Relaxed structures from a DFT study of the aqueous cleavage of the Ta-O bond of TaO(OH)2-OTaO(OH)2 (a cluster model of Ta2O5) by NH3; 3 further explicit waters

They can include metastable forms and fragments. Learned potentials proposed many of the starting structures.

An intermediate (13 H, 1 N, 10 O and 2 Ta atoms, singlet), relaxed in B3LYP-D4 in a continuum of water:
26
pbc="F F F"
O 2.518 1.842 0.587
Ta 0.567 1.886 0.542
O 0.589 0.266 2.129
O 0.577 3.245 -0.854
O 0.322 0.322 -0.558
Ta -0.825 -1.232 -0.947
O -1.668 -3.009 -1.11
O -0.933 -1.006 -2.876
O -2.398 -0.217 -0.485
N 1.234 -2.204 -1.508
O -0.294 -1.829 0.91
O 0.618 3.04 2.163
O -1.432 1.949 0.739
H 3.134 2.256 1.207
H -0.258 3.546 -1.242
H -0.534 -1.488 -3.613
H -2.226 0.643 -0.009
H 1.135 -3.123 -1.949
H 1.824 -2.336 -0.682
H 1.769 -1.623 -2.161
H 0.243 -0.62 1.786
H -0.344 -2.739 1.233
H -0.106 3.086 2.802
H -1.736 -3.663 -0.4
H -1.906 2.544 1.337
H 0.129 0.463 2.959

An intermediate (13 H, 1 N, 10 O and 2 Ta atoms, singlet), relaxed in B3LYP-D4 in a continuum of water:
26
pbc="F F F"
O -2.106 -1.756 -0.592
Ta -0.804 -2.023 0.593
O 0.444 -3.452 0.059
O -0.695 -0.555 1.97
O 0.552 -0.72 -0.366
Ta 0.429 1.075 -1.611
O 0.062 2.778 -2.449
O 1.717 1.713 -0.331
O -1.119 0.14 -2.26
N -1.046 1.767 0.053
O 1.696 0.357 -2.902
O -1.691 -3.2 1.869
O 1.496 1.051 2.289
H 1.012 -3.327 -0.716
H -1.239 -0.662 2.766
H 1.744 1.522 0.643
H -1.631 -0.553 -1.774
H -0.778 2.668 0.454
H -1.069 1.089 0.828
H -2.005 1.866 -0.288
H 2.648 0.532 -2.858
H 1.418 -0.727 0.073
H -1.285 -3.496 2.697
H -0.695 2.963 -3.024
H 0.725 0.431 2.225
H 2.221 0.52 2.651

An intermediate (13 H, 1 N, 10 O and 2 Ta atoms, singlet), relaxed in B3LYP-D4 in a continuum of water:
26
pbc="F F F"
O 0.919 -2.455 1.292
Ta -0.642 -2.069 0.128
O -0.973 1.578 0.697
O 0.153 -3.238 -1.234
O 0.684 -0.402 -0.512
Ta 0.55 1.608 -1.08
O 0.311 3.542 -0.874
O -1.047 1.194 -2.178
O -1.847 -3.487 0.712
N 1.948 1.785 0.743
O 1.876 1.633 -2.242
O -1.271 -0.834 1.618
O -1.856 -1.171 -1.073
H -1.832 2.002 0.546
H 0.945 -3.78 -1.112
H -0.942 1.101 -3.137
H -1.157 0.673 1.105
H 2.48 2.66 0.729
H 2.633 1.025 0.803
H 1.422 1.774 1.621
H -2.492 -3.32 1.416
H 1.597 -0.728 -0.513
H -0.866 -0.917 2.493
H -0.286 3.916 -0.208
H 1.386 -1.776 1.798
H -1.694 -0.315 -1.538
